First-principles data

The (001) surface of CuAl2-type Ta2Ni (space group I4/mcm) (no spin) was studied in r2SCAN meta-GGA, where its work function equals 4.3 eV.